Simulation summary

compound & space group & case & method & result \\
\hline
monoclinic WMo₃S₄Te₄ & No. 6 & Sb_Mo center (site 3 of 3), 1 out of 6 & rev-vdW-DF2 & lattice parameter a 5.914 angstrom; lattice parameter b 3.377 angstrom; cell length c 13.62 angstrom; avg. dopant–NN distance (6 neighbors) 2.801 angstrom; per-atom volume change ΔV/V_0 4.050 % \\
Au6SnGe & Pmm2 & Sb substituting for Sn, 1 in 4 & DFT-PBEsol & lattice parameter a 4.799 angstrom; lattice parameter b 5.982 angstrom; cell length c 4.993 angstrom; avg. dopant–NN distance (12 neighbors) 2.966 angstrom; per-atom volume change ΔV/V_0 0.341 % \\
Hf₂SeSTe₂ & - & two-dimensional (2D) nanosheet & DFT-PBE & lattice parameter a 3.829 angstrom; mean nearest-neighbour distance 2.688 angstrom; distance between the outermost atomic planes 3.398 angstrom; mean Se–neighbor distance (3 nearest neighbors) 2.684 angstrom; mean S–neighbor distance (3 nearest neighbors) 2.544 angstrom \\
trigonal ZrTi₂N₃ (zirconium titanium nitride) & No. 164 & Sn_Ti center, 1 out of 8 & DFT-PBE & lattice parameter a 3.130 angstrom; cell length c 7.617 angstrom; avg. dopant–NN distance (6 neighbors) 2.198 angstrom; per-atom volume change ΔV/V_0 3.067 % \\